Computed values

| compound | space group | system | theory | remark | result |
|---|---|---|---|---|---|
| diamond cubic silicon | Fd3̄m | Cᵢ–Nᵢ, charge 0, Cs symmetry, local vibrational mode: the 2nd highest of 6, shared by the defect's N and C | PBEsol at r2SCAN's lattice | - | harmonic wavenumber (64-site cell, one k-point) 994 cm-1 |
| gas-phase dissociative ionization e⁻ + GaMe2(NMe2) → GaMe(NMe2)⁺ + CH3 + 2 e⁻ | - | - | B2GP-PLYP-D3(BJ)//ωB97X-D3(BJ) | not checked against measurements | thermochemical threshold energy at 0 K 9.27 eV |
| amorphous InGaZnO4 of low density (5.53 g/cm³) | - | In atom (bonded to 5 O at 2.06 to 2.41 Å), defect-free, quenched sample 7 | LAK on r2SCAN geometries | such values missed their lab check, which had only other elements; a learned potential made the glass | quadrupole coupling C_Q of ¹¹⁵In 133 MHz |
| Sr and Si co-doped wurtzite GaN (4.17% and 4.17% of cation sites, respectively) | - | σ = 0, monodomain, single SQS configuration, Ga₄₄Sr₂Si₂N₄₈ | PBEsol | not checked against measurements | elastic constant C11 317 GPa; elastic constant C12 124 GPa; elastic constant C13 97 GPa; elastic constant C33 351 GPa; elastic constant C44 84 GPa |
| Cu(cod) adsorbed on Cu(111) | - | cod: 1,5-cyclooctadiene | RPBE//rev-vdW-DF2 | the same calculation in rev-vdW-DF2 missed its lab check | formation energy (against Cu(s), CH4(g) and H2(g)) 9.55 eV |
| HfRh3 | Pm-3m | r2SCAN structure | LAK + Boltzmann transport with a constant mean free path | the same calculation in r2SCAN missed its lab check | apparent carrier density from the size of the mean Hall coefficient at 295 K 4.69 ×10²² cm⁻³; Hall mobility at 295 K per nm of mean free path 1.77 cm²/(V s) |
| the gas-phase reaction CoCp(CO)(OH2) → CoCp(CO) + H2O | - | - | PBE0-D3(BJ) | a ground state's spin is unsure | Co-O distance to the leaving ligand in the reactant 2.246 Å; total Wiberg-Mayer bond order to the leaving ligand 0.15; relaxed force constant of the bond that breaks 30 N/m; Bader charge on the leaving ligand in the reactant 0.02 e; electronic dissociation energy to unrelaxed fragments 35 kJ/mol |
| short-circuited W(110)/Hf₀.₅Zr₀.₅O₂(001)/W(110) capacitor with a polar Pca2_1 film | - | 8 cation planes thick, ordered alloy, bcc W strained to fit the film, abrupt single-domain model, polarization counted from cubic fluorite, with 1/6 O removed for each outermost cation at its top interface, polarized toward the top interface | PBEsol with a finer k-mesh on r2SCAN+rVV10 geometries | not checked against measurements; includes any change in the interface's reconstruction | energy change from the stoichiometric interface (relative to O2 at 0 K, uncorrected) 4.52 eV per O removed |